{"formula": "o-HfO2", "sg": "Pca21, #29", "case": "scandium-on-hafnium substitution (Sc(Hf)), charge 0, spin 1/2, about C1 symmetry, nucleus: Sc with 7 O at 2.11 to 2.31 Å, part of the defect, 2.16 Å from the atom with the most spin", "xc": "r2SCAN on HSE06 geometries", "remark": "transition-metal guests' couplings missed their lab check; a lower, rearranged state exists; the electron may be partly the host's own", "isotropic ⁴⁵Sc hyperfine coupling constant A_iso [MHz]": -16.3, "anisotropic hyperfine constant b of ⁴⁵Sc (A∥ = a + 2b) [MHz]": -0.27}